Simulation summary

[r2SCAN ΔSCF on r2SCAN+rVV10 geometries] Ir(111) slab with a p(2×2) array of O adatoms in threefold fcc positions (¼ monolayer), C atom (bonded to 2 O and C) of intact adsorbed EtCOOH, coverage 0.98 per nm² (remark: not checked against measurements; at best metastable, as a reacted form is lower): C 1s CLS (reference: C bonded to 2 O and C in gas-phase C2H5CO2H, work function φ of the adsorbate-free surface added) = -1.62 eV, initial-state part of the C 1s shift (relative to C bonded to 2 O and C in gaseous EtCOOH, after adding the adsorbate-free surface's work function) = 1.87 eV, final-state (screening) part of the C 1s shift (relative to C bonded to 2 O and C in gaseous EtCOOH, after adding the adsorbate-free surface's work function) = -3.49 eV
[r2SCAN+rVV10] Pca2_1 ZrO2 (101) slab in vacuum (8 cation layers), polar axis c, with 4 H2O taken up on each face per 37 Å² cell (remark: not checked against measurements; includes the effect of the field from its faces' net charge; it may have no barrier to the lower form; only metastable): E_rel with respect to the lowest minimum located for this film = 90 meV per cation
[LAK on r2SCAN geometries] a-InGaZnO (In:Ga:Zn = 3:2:1), H atom (of a hydroxyl; nearest O at 0.974 and 1.90 Å; its O has Ga at 1.96 Å (which has 5 O), In at 2.21 Å (5 O), In at 2.46 Å (6 O)) at an O vacancy holding two H (charge +2; as one H on metal and a hydroxyl; the missing O was bonded to 2 In and 2 Ga; nearest metals Ga at 1.7 Å, In at 2.3 Å, In at 2.4 Å, Ga at 2.6 Å and In at 3.5 Å) (remark: such values missed their lab check, which had only other elements; a learned potential made the glass): nuclear quadrupole coupling constant C_Q of ²H = 0.266 MHz, quadrupole asymmetry parameter η = 0.09
[HSE06 on r2SCAN geometries] Ga2O3 (amorphous), Ga atom (bonded to 4 O at 1.80 to 1.85 Å), defect-free, quenched sample 5 (remark: such values missed their lab check; a learned potential made the glass; the sign means little, as η is near 1): ⁷¹Ga quadrupolar coupling constant C_Q = -13.9 MHz
[r2SCAN+rVV10] Si(100)-(2×1) with two Br atoms per dimer, one at each end, C atom (in CH3; bonded to 3 H, and to Si of the surface) of reacted AlMe3 (split into C2H6AlBr (with Br from the slab, with no bond to the surface) and CH3 (on Si)), coverage 0.85 per nm² (remark: other products may be lower): C–H bond length = 1.09 Å, bond length between adsorbate C and surface Si = 1.88 Å, height z (z = 0 at the top heavy atom of the adsorbate-free surface) = -0.2 Å
[ωB97M-V/C-PCM//B3LYP-D4] aqueous HF2⁻ attack on the Si-H bond of Si(SiH3)F2-H, a cluster model of silicon, in the presence of NH4⁺, 3 further explicit waters, etchant at 1 mol/L, its parts already together, associative path (remark: this method missed its lab check; no saddle was found, so a constrained structure stands in for it): Gibbs energy of activation Δ‡G for TS1 measured from the isolated reactants (formation of the Si-F bond, 25 °C) = 32.7 kJ mol⁻¹
[LAK on r2SCAN geometries] a-InGaZnO (In:Ga:Zn = 2:1:1), O atom (bonded to 2 In and 1 Zn; to 3 In and 1 Zn without the defect; 2.10 Å from the defect) at interstitial H (charge -1; as a hydroxyl; nearest metals Zn at 2.6 Å, In at 2.7 Å, In at 3.0 Å, In at 3.1 Å and In at 3.1 Å) (remark: such values missed their lab check; a learned potential made the glass; metals trap two of the electrons, and in HSE06 such forms are almost never as stable as charge +1; includes a lasting rearrangement of the glass): ¹⁷O C_Q = 2.68 MHz
[HSE06 (relaxed in HSE06) + transition-state theory with r2SCAN prefactors] interstitial H in amorphous In-Al-Zn oxide (In:Al:Zn = 3:1:2), 154-atom sample no. 2 (remark: a learned potential made the glass; the activation energy is too high, to judge by measurements on In-Ga-Zn oxides): log10 of the defect diffusion coefficient in cm²/s for charge state +1 at 100 °C = -19.2, log10 of the defect diffusion coefficient in cm²/s for charge state +1 at 200 °C = -15.3, log10 of the defect diffusion coefficient in cm²/s for charge state +1 at 300 °C = -12.8, log10 of the defect diffusion coefficient in cm²/s for charge state +1 at 400 °C = -11.1
[LAK on r2SCAN geometries] InP (F-43m) at 6.25% Sc occupancy of the In site (1.2×10²¹ Sc atoms per cm³), periodic array of neutral dopants, at the undoped r2SCAN+rVV10 lattice, no spin-orbit coupling (remark: not checked against measurements): host-band free-carrier density normalised to the dopant density = 0.00
[RPBE//r2SCAN+rVV10] fivefold site of GaF3(01-12), reaction Ga(NH2)2* + F* → Ga vacancy + GaF(NH2)2(g) at a top Ga atom (originally bonded to 5 F), 2.01 nm² cell (remark: not checked against measurements; a state may be metastable): desorption energy of the volatile etch product = 3.04 eV
[LAK on r2SCAN geometries] cubic In2O3 (Ia-3) doped with 1.9×10²¹ cm⁻³ Ce (6.25% of the In sites), periodic array of neutral dopants, site beside 6 O, at the undoped r2SCAN lattice, site symmetry 2, no spin-orbit coupling (remark: the same calculation in HSE06 missed its lab check; another form is close in energy, and other methods may prefer it; dopant states pin the Fermi level, so the carrier count is an estimate): Fermi level position above the VBM = 3.065 eV, blue shift of the absorption edge = 1.157 eV, conduction-electron optical mass m_opt = 0.372 m_e, unscreened plasma frequency = 1.50 eV
[HSE06] Cu interstitial near the amorphous Al2O3/amorphous InGaZn4O7 interface, 1.8 Å into the amorphous Al2O3 from interface 1, bonded to 4 O at charge +3, bonded to 4 O at charge +1 (remark: one site in one model): M_tot (spin) for charge state +3 = 0.00 μ_B, nearest-neighbour distance of the Cu atom (Cu–O), q = +3 = 1.766 Å, IAO partial charge on Cu (charge state +3) = 1.38 e
[r2SCAN+rVV10] m-HfO2 (111) slab in vacuum (P21/c, 5 cation layers), with 1 × (3 O replaced by 2 N) on each face per 49 Å² cell (remark: not checked against measurements): average interatomic distance from N to its 4 cation neighbours inside the film = 2.12 Å, mean Bader charge on N with 4 cation neighbors, film interior = -1.69 e
[DD-RSH-CAM] ordered AlSb0.5As0.5 [P-4m2, no. 115], F replacing As, an ordered alloy (remark: spin-orbit coupling matters here, and is left out): (0/2+) thermodynamic transition level above the valence band edge = 0.41 eV, (0/2+) thermodynamic transition level below the conduction band edge = 1.01 eV
[LDA] AbA–BcB–AbA–CaC–AbA–BcB-stacked 6-layer WSe2 slab, sites lettered from the bottom, anions in capitals (remark: not checked against measurements; the LDA lacks long-range dispersion): interlayer binding energy per unit area per interface = 12.44 meV Å⁻²
[PBE0-D3(BJ)/SMD//B3LYP-D4] Si–N bond cleavage in SiF3-N(CH3)2 (a cluster model of SiCN) by H3PO4 in aqueous solution, 3 further explicit waters, etchant at 1 mol/L, associative path (remark: this method missed its lab check; in ωB97M-V/SMD it lies below a neighboring minimum, so is no barrier from that side): Gibbs free energy change at 25 °C from the isolated reactants to the third transition state (transfer of hydrogen) = -58.9 kJ mol⁻¹